(010)-oriented In₂Ga₂AlAs₅ surface (Cm), 4.1 Å thick layer | DFT-PBEsol | electron affinity: 3.74 eV
(010)-oriented Si₂CGe surface (Cm), 3.4 Å thick layer | PBEsol+D3(BJ) | electron affinity: 4.04 eV
SnSSe (P6₃mc), ultrathin sheet, N = 3 layers | r²SCAN+D3(BJ) (remark: doubtful) | electron affinity: 5.96 eV
M'-YTaO4 (P2/c), (010) surface, 5.4 Å film | PW91 | electron affinity: 2.84 eV
(110)-oriented YScN₂ surface (P4/mmm), 11.8 Å thick layer | DFT-PBE | electron affinity: 3.11 eV
(0001)-oriented ilmenite-type lithium niobate surface, 18.9 Å thick layer | DFT (LDA) | electron affinity: 3.13 eV; vs experiment: LiNbO3 (R3c): electron affinity = 1.5 eV
CsAlBr₄ (cesium tetrabromoaluminate) (Pnma), (001) surface plane, 5.1 Å thick layer | HSE06@PBE | electron affinity: 1.99 eV
HfTiO₄ (hafnium titanate) (P2₁/m), (010) surface plane, 3.6 Å thick layer | DFT-PBE | electron affinity: 4.06 eV
(11-20)-oriented InGaBi₂ surface (P3m1), 9.4 Å thick layer | PBE+D3 | electron affinity: 3.86 eV
monoclinic HfO2 (P21/c), (001) surface, 5.2 Å film | DFT-PBE | electron affinity: 2.78 eV; vs experiment: HfO2 (phase not stated): electron affinity = 2.5 eV
ZrSnS4 (Imma), (110) surface, 10.3 Å film | optB88-vdW | electron affinity: 5.31 eV
(010)-oriented ferroelectric sodium nitrite surface, 13.7 Å thick layer | HSE06@PBE | electron affinity: 3.67 eV
Bi2Te3 (R-3m), sheet, 2 layers | HSE06@PBE | electron affinity: 4.24 eV; vs experiment: Bi2Te3 (R-3m): electron affinity = 5.2 eV
(11-20)-oriented Ga₃AlP₃As surface (R3m), 9.7 Å thick layer | DFT-PBEsol | electron affinity: 4.52 eV
ZnTiO₃ (zinc metatitanate) (Pna2₁), (010) surface plane, 10.2 Å thick layer | PBE+U | electron affinity: 3.66 eV
PbSe (lead selenide), ultrathin sheet | DFT-r2SCAN | electron affinity: 2.95 eV
(010)-oriented PbSn₃O₈ surface (Cmmm), 6.9 Å thick layer | PBEsol0 | electron affinity: 6.92 eV
GaSe (gallium selenide), ultrathin sheet | DFT-PBE | electron affinity: 4.01 eV
GeSb₂STe₃ (R3m), ultrathin sheet, N = 2 layers | DFT (LDA) (remark: doubtful) | electron affinity: 4.70 eV
(100)-oriented SrCu₂O₃ surface (Cmmm), 7.8 Å thick layer | WC | electron affinity: 4.11 eV
InTe (indium monotelluride), ultrathin sheet | DFT-PBE | electron affinity: 4.03 eV
(111)-oriented antifluorite lithium sulfide surface (Fm-3m), 16.5 Å thick layer | revPBE+D3(BJ) | electron affinity: 0.81 eV
(11-20)-oriented Sn₃Si surface (P3m1), hydrogen-terminated film, 8.8 Å thick | DFT-PBEsol | electron affinity: 3.55 eV
Pb6S5Se (C2/m), (010) surface, 18.9 Å film | RPBE | electron affinity: 3.84 eV